Calculated properties

YIrGa in Pnma, (001) face, d_slab = 7.7 Å; HSE03; work function: 2.91 eV
CoPt in P-3m1, (10-10) face, d_slab = 4.6 Å; HSE06 hybrid DFT (remark: doubtful: the cells may differ in a second way, such as a distortion that only some of them made, so their differences needn't come from the stated change); work function: 5.19 eV
SrLaIn in P63/mmc, (10-10) face, d_slab = 9.7 Å; mBEEF; work function: 3.26 eV
MgPt5Pd2 in I4/mmm, (100) surface, 3.9 Å film; r2SCAN meta-GGA; work function: 5.10 eV
NbTi2SnS8 in C2, ultrathin sheet, number of layers: 1; rev-vdW-DF2; work function: 5.91 eV
CaZn2AlSi, (100)-oriented film, film thickness ca. 12 Å, Miller indices {100} referred to the underlying tetragonal lattice; HSE06 hybrid DFT; work function: 4.00 eV
FeTi2Si2 in P4/mbm, (100) face, d_slab = 6.0 Å; r2SCAN+rVV10 (remark: doubtful); work function: 4.07 eV
RuNi2Cu2Al5, (110)-oriented film, approximately 8 Å thick, indexed in the ordered unit cell, with In on the outermost Al sites; DFT (PBEsol); work function: 4.24 eV
MgPtCuIn in F-43m, (110) face, d_slab = 9.0 Å; HSEsol (remark: doubtful); work function: 4.16 eV
Sc2MoSi2 in P4/mbm, (100) face, d_slab = 13.3 Å; DFT (PBEsol); work function: 3.80 eV
Cr3CN in Cmcm, (110) face, d_slab = 7.9 Å; HSE06 hybrid DFT; work function: 3.98 eV
Hf6GaP2 in P-62m, (10-10) face, d_slab = 12.3 Å; SOGGA; work function: 3.73 eV